PbPo [Fm-3m]; LAK; calculated smallest direct gap: 0.579 eV
Sr2Pt4Zn3In [P-4m2], Tl(In), substituted fraction x = 1/4; PBEsol; density of states within about 0.4 eV of the Fermi level: 0.353 states/eV per atom
TiRu3RhAl3 [P4mm], Mn substituting for Ti, 1 in 4; MACE-MPA-0 (machine-learned potential); substitution energy: 1.1 eV
AgBi2O3F [P21/m], Ca(Ag), substituted fraction x = 1/4; MACE-MPA-0 (machine-learned potential); substitution energy: -4.4 eV